Computed values

Within r2SCAN+rVV10//rev-vdW-DF2, gaseous Zn2Cl4 in the saturated vapor over solid ZnCl2 (layered structure, space group P42/nmc, 2 formula units per primitive cell) (remark: the same calculation in rev-vdW-DF2 missed its lab check on differences between like compounds; melting and decomposition are ignored) is found to have a vapor mole fraction y_i at P_sat = 1 Torr of 0.013.

Within r2SCAN+rVV10//rev-vdW-DF2, gaseous Cd2I4 in the saturated vapor over solid CdI2 (layered structure, space group P-3m1, 1 formula unit per primitive cell) (remark: the same calculation in rev-vdW-DF2 missed its lab check on differences between like compounds; melting and decomposition are ignored) is found to have a vapor mole fraction y_i at P_sat = 1 Torr of 0.017.

Within r2SCAN-D4//rev-vdW-DF2, gaseous Cu2(iPr-amd)2 in the saturated vapor over solid Cu2(iPr-amd)2 (molecular crystal, space group C2/c, 4 formula units per primitive cell) (remark: the same calculation in rev-vdW-DF2 missed its lab check on differences between like compounds; melting and decomposition are ignored; this method overstates metal-organics' vapor pressures, on average over tenfold; a very soft mode may overstate the entropy and pressure) is found to have a vapor mole fraction y_i at P_sat = 1 Torr of 1.

Within r2SCAN-D4//rev-vdW-DF2, gaseous TiC9ClH21O3 in the saturated vapor over solid Ti2(OiPr)6Cl2 (molecular crystal, space group P43212, 4 formula units per primitive cell) (remark: the same calculation in rev-vdW-DF2 missed its lab check on differences between like compounds; melting and decomposition are ignored; this method overstates metal-organics' vapor pressures, on average over tenfold; a very soft mode may overstate the entropy and pressure) is found to have a vapor mole fraction y_i at P_sat = 1 Torr of 1.

Within PBE0-D4//rev-vdW-DF2, gaseous OsC8F6HN2O3 in the saturated vapor over solid Os2(C5HF6N2)2(CO)6 (C5HF6N2 has SMILES FC(F)(F)c1cc(C(F)(F)F)[n-]n1) (molecular crystal, space group P-421m, 2 formula units per primitive cell) (remark: the same calculation in rev-vdW-DF2 missed its lab check on differences between like compounds; melting and decomposition are ignored; this method overstates metal-organics' vapor pressures, on average over tenfold) is found to have a vapor mole fraction y_i at P_sat = 1 Torr of 1.5e-26.

Within r2SCAN+rVV10//rev-vdW-DF2, gaseous MoCl5 in the saturated vapor over solid Mo2Cl10 (molecular crystal, space group P-1, 1 formula unit per primitive cell) (remark: the same calculation in rev-vdW-DF2 missed its lab check on differences between like compounds; melting and decomposition are ignored; the crystal has an imaginary mode; the crystal's vibrations may need more k-points; the crystal's electronic state is unsure) is found to have a vapor mole fraction y_i at P_sat = 1 Torr of 1.

Within rev-vdW-DF2, gaseous Cu2(iPr-guan)2 in the saturated vapor over solid Cu2(iPr-guan)2 (molecular crystal, space group C2221, 2 formula units per primitive cell) (remark: this method missed its lab check on differences between like compounds; melting and decomposition are ignored; this method overstates metal-organics' vapor pressures, on average over tenfold; this functional's sublimation energies depend on the pseudopotentials) is found to have a vapor mole fraction y_i at P_sat = 1 Torr of 1.

gaseous ReC5O5 in the saturated vapor over solid Re2(CO)10 (molecular crystal, space group C2/c, 2 formula units per primitive cell) was studied in r2SCAN+rVV10//rev-vdW-DF2 (remark: the same calculation in rev-vdW-DF2 missed its lab check on differences between like compounds; melting and decomposition are ignored), where its vapor mole fraction y_i at P_sat = 1 Torr equals 4.7e-10.

gaseous Be2B4H16 in the saturated vapor over solid Be(BH4)2 (chain structure, space group I41cd, 8 formula units per primitive cell) was studied in r2SCAN+rVV10//rev-vdW-DF2 (remark: the same calculation in rev-vdW-DF2 missed its lab check on differences between like compounds; melting and decomposition are ignored), where its vapor mole fraction y_i at P_sat = 1 Torr equals 0.00034.

Within rev-vdW-DF2, gaseous WCl4S in the saturated vapor over solid W4Cl16S4 (molecular crystal, space group P21/c, 2 formula units per primitive cell) (remark: this method missed its lab check on differences between like compounds; melting and decomposition are ignored; this functional's sublimation energies depend on the pseudopotentials) is found to have a vapor mole fraction y_i at P_sat = 1 Torr of 1.

gaseous Cu2(C14H25N2O)2 in the saturated vapor over solid Cu2(C14H25N2O)2 (C14H25N2O has SMILES COC(=NC1CCCCC1)[N-]C1CCCCC1) (molecular crystal, space group P21/c, 2 formula units per primitive cell) was studied in rev-vdW-DF2 (remark: this method missed its lab check on differences between like compounds; melting and decomposition are ignored; this method overstates metal-organics' vapor pressures, on average over tenfold; a very soft mode may overstate the entropy and pressure; this functional's sublimation energies depend on the pseudopotentials), where its vapor mole fraction y_i at P_sat = 1 Torr equals 1.

Within r2SCAN+rVV10//rev-vdW-DF2, gaseous Al2(C7H13N2)2(Me)4 in the saturated vapor over solid Al2(C7H13N2)2(Me)4 (C7H13N2 has SMILES CC(C)[N-]C1=NCCC1) (molecular crystal, space group P21/c, 2 formula units per primitive cell) (remark: the same calculation in rev-vdW-DF2 missed its lab check on differences between like compounds; melting and decomposition are ignored) is found to have a vapor mole fraction y_i at P_sat = 1 Torr of 0.00091.

gaseous GaAsC12H28 in the saturated vapor over solid Ga2(C8H18As)2(Et)4 (C8H18As has SMILES CC(C)(C)[As-]C(C)(C)C) (molecular crystal, space group P2/c, 2 formula units per primitive cell, hypothetical packing copied from the In analogue) was studied in r2SCAN+rVV10//rev-vdW-DF2 (remark: the same calculation in rev-vdW-DF2 missed its lab check on differences between like compounds; melting and decomposition are ignored), where its vapor mole fraction y_i at P_sat = 1 Torr equals 0.22.

Within r2SCAN+rVV10//rev-vdW-DF2, gaseous TaBr5 in the saturated vapor over solid Ta2Br10 (molecular crystal, space group C2/m, 3 formula units per primitive cell) (remark: the same calculation in rev-vdW-DF2 missed its lab check on differences between like compounds; melting and decomposition are ignored) is found to have a vapor mole fraction y_i at P_sat = 1 Torr of 1.

Within PBE0-D4//rev-vdW-DF2, gaseous Mg2(dmamp)2(acac)2 in the saturated vapor over solid Mg2(dmamp)2(acac)2 (molecular crystal, space group P-1, 1 formula unit per primitive cell) (remark: the same calculation in rev-vdW-DF2 missed its lab check on differences between like compounds; melting and decomposition are ignored; this method overstates metal-organics' vapor pressures, on average over tenfold) is found to have a vapor mole fraction y_i at P_sat = 1 Torr of 1.

Within r2SCAN-D4//rev-vdW-DF2, gaseous Cu4(C3H9O3P)4(O2CCF3)4 in the saturated vapor over solid Cu4(C3H9O3P)4(O2CCF3)4 (C3H9O3P has SMILES COP(OC)OC) (molecular crystal, space group P-1, 2 formula units per primitive cell, an ordered model of a disordered crystal) (remark: the same calculation in rev-vdW-DF2 missed its lab check on differences between like compounds; melting and decomposition are ignored; this method overstates metal-organics' vapor pressures, on average over tenfold; a very soft mode may overstate the entropy and pressure) is found to have a vapor mole fraction y_i at P_sat = 1 Torr of 0.20.

Within PBE0-D4//rev-vdW-DF2, gaseous InC9H23N2O in the saturated vapor over solid In2(C7H17N2O)2(Me)4 (C7H17N2O has SMILES CN(C)CC([O-])CN(C)C) (molecular crystal, space group P-1, 1 formula unit per primitive cell, an ordered model of a disordered crystal) (remark: the same calculation in rev-vdW-DF2 missed its lab check on differences between like compounds; melting and decomposition are ignored; this method overstates metal-organics' vapor pressures, on average over tenfold; a very soft mode may overstate the entropy and pressure) is found to have a vapor mole fraction y_i at P_sat = 1 Torr of 0.00028.

gaseous ZnC12H29N3O in the saturated vapor over solid Zn2(C10H24N3O)2(Et)2 (C10H24N3O has SMILES CN(C)CC([O-])(CN(C)C)CN(C)C) (molecular crystal, space group P-1, 1 formula unit per primitive cell) was studied in PBE0-D4//rev-vdW-DF2 (remark: the same calculation in rev-vdW-DF2 missed its lab check on differences between like compounds; melting and decomposition are ignored; this method overstates metal-organics' vapor pressures, on average over tenfold), where its vapor mole fraction y_i at P_sat = 1 Torr equals 0.78.